TlBa2FeO5 (P4/mmm) was studied in hybrid DFT (HSE06), where its band gap by HSE06 equals 1.42 eV.

Within DFT (r2SCAN), Cs2Li3CrTe4 (P21/m) is found to have a volume of 32 Å³ per atom.

Within DFT (r2SCAN), Rh3Sn2Ge2 (I213) is found to have a density of 9.42 g/cm³, a cohesive energy of 4.49 eV/atom and a states at Fermi level of 0.471 per eV per atom.

Tl3TaS4 (P-43m) was studied in DFT (r2SCAN), where its density equals 3.36 g/cm³, its energy above competing phases equals 91 meV/atom and its cohesive energy equals 3.98 eV/atom.

Within DFT (r2SCAN), TlGa2ClF6 (Pc) is found to have a density of 5.38 g/cm³, an energy above competing phases of 23 meV/atom and a cohesive energy of 3.97 eV/atom.

LuTiSi (P4/nmm) was studied in DFT (PBE), where its formation energy equals -0.7 eV per atom.

Within DFT (PBE), PtGeSe (Pca21) is found to have a density of 10.09 g/cm³, an energy above competing phases of -154 meV/atom and a cohesive energy of 4.52 eV/atom. Experimentally, it has a density of 10.52 g/cm³ (orthorhombic, X-ray density).

Hf6Re (P63/mmc) was studied in DFT (r2SCAN), where its density equals 13.87 g/cm³, its cohesive energy equals 6.54 eV/atom and its states at Fermi level equals 1.273 per eV per atom.

Within r2SCAN+rVV10, Eu4BrCl6F (Pmn21) is found to have a formation energy of -2.9 eV per atom.

KAsF6 (R-3) was studied in r2SCAN+rVV10, where its formation energy equals -2.7 eV per atom.

Within hybrid DFT (HSE06), NaLiCu2Te2 (P4mm) is found to have a volume of 22 Å³ per atom.

Within DFT (PBE), RhReO2Cl4 (C2/m) is found to have a density of 4.09 g/cm³, an energy above competing phases of 105 meV/atom and a cohesive energy of 4.11 eV/atom.

BaSrRu2O6 (P63/mmc) was studied in DFT (r2SCAN), where its largest atomic moment equals 0.87 μB, its magnetisation equals 0.00 T, its size of the spin polarisation at Fermi level equals 0.0 % and its lead of parallel spins over the best other order equals -34 meV per magnetic atom.

Within DFT (r2SCAN), TbInS3 (Cmcm) (remark: 4f moments left out) is found to have a magnetic moment of 0.0 μB per atom.

Within DFT (PBE), TaVMn (Imma) is found to have a volume of 14 Å³ per atom.

Within r2SCAN+rVV10, Cs2PtP2 (Cmcm) is found to have a magnetic moment of 0.0 μB per atom.

Within DFT (r2SCAN), LiHf2Mo (Fm-3m) is found to have a formation energy of 0.1 eV per atom.

LuCuS2 (P3m1) was studied in an optimally tuned hybrid with spin-orbit coupling, where its calculated band gap equals 2.6 eV.

wurtzite BeO (P63mc) was studied in BEEF-vdW, where its formation energy equals -2.7 eV per atom. As measured, BeO (P63mc) has a formation enthalpy of -145.4 kcal/mol (α, 298 K).

Within DFT (r2SCAN), Li2BeCl4 (Fd-3m) is found to have a shear modulus of 23.6 GPa and a Young's modulus of 59 GPa.

Within DFT (r2SCAN), Ti6Nb7Mo3Cu2 (P4mm) is found to have a volume of 16 Å³ per atom.

Tl-2201 (Tl2Ba2CuO6) (I4/mmm) was studied in DFT (r2SCAN), where its density equals 7.95 g/cm³, its energy above competing phases equals 0 meV/atom, its cohesive energy equals 4.25 eV/atom and its states at Fermi level equals 0.06 per eV per atom. In experiments on it, the density is 8.06 g/cm³.

Within r2SCAN+rVV10, MgCd(BF4)F3 (R-3) is found to have a bulk modulus of 30 GPa.

CsKSn2O3 (R32) was studied in r2SCAN+rVV10, where its calculated band gap equals 1.4 eV.